{"compound": "zinc-blende InAs", "space_group": "F-43m", "system": "Ga on In's site, neutral, 1e20 defects/cm³, 300 K, relaxation-time approximation", "method": "r²SCAN + T-matrix and Boltzmann transport", "remark": "this method missed its lab check; the host's gap nearly or wholly closes in this functional", "frequency below which phonons contribute 50% of κL [THz]": 1.0, "cutoff phonon mean free path for 50% accumulation of κ_lat [nm]": 400}
{"compound": "the reaction Al(CH3)2F* → Al(CH3)2* + F* on Al/Co-terminated CoAl(110)", "method": "r²SCAN+rVV10//rev-vdW-DF2", "remark": "the same calculation in rev-vdW-DF2 missed its lab check; the slab's lower magnetic state isn't used", "intrinsic activation energy of the surface step, from the adsorbed reactant [eV]": 0.37, "ETS − E(gas-phase reactant) [eV]": -1.00}
{"compound": "single Pb atom on unsupported 1H-phase WSe2 monolayer with one W atom removed", "system": "deposited from above, final relaxed position", "method": "r²SCAN+rVV10", "remark": "this method missed its lab check", "z (mid-plane of the sheet = 0) [Å]": 3.10}
{"compound": "a-InGaZnO4 at a low density of 4.75 g/cm³", "system": "O atom (bonded to 1 Ga and 2 Zn at 1.81 to 1.92 Å), pristine structure from quench run 8", "method": "r²SCAN with semicore states", "remark": "such values missed their lab check; a learned potential made the glass", "¹⁷O quadrupole coupling constant (C_Q) [MHz]": 3.74}
{"compound": "gaseous GeF(NH2)3⁺", "system": "doublet, cation of: triaminofluorogermane", "method": "ωB97X-D3(BJ)", "Hirshfeld charge of the germanium atom [e]": 0.70, "Hirshfeld charge of the fluorine atom [e]": -0.19, "minimum Hirshfeld charge of any NH2 ligand [e]": 0.04, "most positive Hirshfeld fragment charge of an amido ligand [e]": 0.23, "Hirshfeld ρs(Ge)": 0.01, "Hirshfeld ρs(F)": 0.00}
{"compound": "Si", "space_group": "Fd-3m", "system": "ordered alloy with B on 1 of 8 Si sites, neutral Si7B cell of symmetry P-43m, in tension along [111], other stresses relaxed", "method": "RPBE", "remark": "not checked against measurements; earlier instabilities weren't tested", "ideal tensile strength (ITS, first local maximum in true stress) [GPa]": 20.6, "engineering strain at the peak of the tensile stress–strain curve [%]": 17.5, "relative change in ideal tensile strength (ITS) compared with the undoped material [%]": 11.9}
{"compound": "free-standing (-111) slab of monoclinic (P21/c) HfO2 with 6 cation layers", "system": "no surface passivation, La incorporated on Hf sites of the uppermost cation layer, 2 per 44 Å² cell along with 1 oxygen vacancy", "method": "LDA on r²SCAN+rVV10 geometries", "remark": "the same calculation in r2SCAN+rVV10 missed its lab check", "segregation energy relative to the film center (negative if favorable) [eV per La]": -1.558}
{"compound": "t-ZrO2", "system": "interstitial Cr", "method": "DD-RSH-CAM", "remark": "a lower state may be missing; less sure for a partly filled d or f shell; this method missed its lab check", "(0/+1) level relative to the valence band maximum [eV]": 5.88, "(0/+1) level's depth below the conduction band minimum [eV]": 0.79}
{"compound": "β-Ga2O3", "space_group": "C2/m", "system": "interstitial Li, charge +1, no free-carrier scattering, averaged over directions", "method": "r²SCAN + T-matrix and Boltzmann transport", "remark": "this method missed its lab check on dopants that give free carriers; the defect's scattering is probably a little low", "lattice thermal conductivity at 300 K for a defect concentration of 1 × 10¹⁷ cm⁻³ [W/(m·K)]": 18.7, "lattice thermal conductivity (LTC) with 1 × 10^18 defects/cm^3 at T = 300 K [W/(m·K)]": 18.7, "lattice thermal conductivity at 300 K for a defect concentration of 1 × 10¹⁹ cm⁻³ [W/(m·K)]": 18.4, "κL at 300 K with 1 × 10²⁰ defects/cm³ [W/(m·K)]": 16.3, "κph (T = 300 K, n_def = 1 × 10²¹ cm⁻³) [W/(m·K)]": 10.3}
{"compound": "the reaction Si2* → 2 Si* on Si-terminated PtSi(011) (axes b < a < c)", "method": "r²SCAN+rVV10//rev-vdW-DF2", "remark": "not checked against measurements", "ΔrE for separately adsorbed species [eV]": 0.13}
{"compound": "the gas-phase reaction RuCpEt(CO)2 + H2O → RuCp(OH)(CO)2 + C2H6", "method": "transition-state theory on ωB97M(2)//PBE0-D3(BJ)", "remark": "not checked against measurements; the barrier from the reactants' complex may be much higher", "log10 of the pseudo-first-order rate constant in s⁻¹ at 100 Pa of co-reactant and 200 °C": -22.3, "log10 of the pseudo-first-order rate constant in s⁻¹ at 100 Pa of co-reactant and 300 °C": -18.0, "log10 of the pseudo-first-order rate constant in s⁻¹ at 100 Pa of co-reactant and 400 °C": -14.9}
{"compound": "vacuum-separated HfO2 (100) slab containing 4 cation planes and constructed from the antipolar orthorhombic structure (space group Pbca)", "system": "hkl relative to a 10.0 Å × 5.2 Å × 5.0 Å cell, unpassivated", "method": "one-shot HSE06 on r²SCAN+rVV10 orbitals and geometries", "remark": "this method missed its lab check; it may have no barrier to the lower form; only metastable; the k-mesh can miss a band edge", "ionization energy from the bulk VBM averaged over both surfaces [eV]": 8.74}
{"compound": "pair of neutral V and Br atoms in vacuum", "system": "lowest electronic state found, classical scattering, repulsive part of the potential, vs. center-of-mass energy", "method": "scalar-relativistic ωB97M-V", "remark": "not checked against measurements", "momentum-transfer cross section at 100 eV [Å²]": 3.97, "momentum-transfer cross section at 300 eV [Å²]": 2.42, "momentum-transfer cross section at 1000 eV [Å²]": 1.23, "momentum-transfer cross section at 3000 eV [Å²]": 0.603}
{"compound": "bare α-Al2O3(0001)", "system": "surface Al atom (bonded to 3 O, and to O of the adsorbate; 0.5 Å above the adsorbate-free surface's top heavy atom) beside reacted acetylacetone (enol) (split into C5H7O2 (on Al) and H (on O)), coverage 0.73 per nm²", "method": "HSE06 ΔSCF on r²SCAN+rVV10 geometries", "remark": "its calibration, in a metal, may not carry over; other products may be lower", "Al 2p3/2 core ionization energy (relative to the vacuum level of the surface with no adsorbate, calibrated using one experimental peak) [eV]": 79.12}
{"compound": "a stack of MoSe2, MoSe2 and WSe2 (bottom to top) in AbA BcB CaC stacking", "system": "sites lettered from the bottom, anions in capitals, strained to a common lattice", "method": "optB86b-vdW", "remark": "not checked against measurements", "in-plane lattice parameter a [Å]": 3.293, "Eb per interface [meV Å⁻²]": 24.89, "electrostatic potential difference (vacuum above minus vacuum below) [mV]": -63.7, "2D sheet polarization normal to the plane (positive toward the top) [pC/m]": -0.564}
{"compound": "a single Mo adatom on Co(0001) with Ir in a quarter of its top layer", "method": "r²SCAN+rVV10", "remark": "this method missed its lab check on metal adatoms; functionals disagree on its spin; the added element's arrangement is assumed", "Ead, free-atom reference (negative for exothermic adsorption) [eV]": -3.577}